Calculated properties

- Si(111) with one H on each top Si atom, etch step (*Si)2Si(OH)2 + OH(g) → (*Si)Si(OH)3 + *Si• (OH• breaking the Si-Si back bond; once the site has reacted with 1 H2O), 1.15 nm² supercell: r2SCAN+rVV10 (remark: not checked against measurements; its electronic state is in doubt) reaction energy ΔE = E(product) − E(separated reactants), most favorable site found -2.94 eV
- ordered Hf0.5Zr0.5O2 (Pc, no. 7), Sc on the Hf site (ScHf), spin-polarized, total moment 1 μB at charge state 0 and 0 μB at charge state -1: r2SCAN (remark: the same atoms are lower as another defect; from an extrapolated curve; such values missed their lab check) Franck–Condon energy E_FC in final charge state 0, from the ground-state geometry of initial charge state -1 0.77 eV, Huang–Rhys factor S for relaxation in charge state 0 from the geometry of charge state -1 22
- gas-phase ion-pair formation e⁻ + Co(CO)(NO)(NMe3) → Co(CO)(NMe3)⁺ + NO⁻ + e⁻: ωB97M-V//ωB97X-D3(BJ) (remark: not checked against measurements; spin-contaminated) minimum energy thermochemically required for the reaction at 0 K 7.00 eV
- tetragonal P42/nmc ZrO2 with Ga substituting 6.25% of the cation sites and charge-compensating vacancies on 1.56% of the O sites, in-plane cell vectors of the polar phase's (111) plane scaled by +1% biaxial strain, own orientation of lowest energy, one special quasi-random Zr30Ga2O63 cell: LDA (remark: the same calculation in r2SCAN+rVV10 missed its lab check) ΔE vs. polar Pca21 film -10.1 meV per formula unit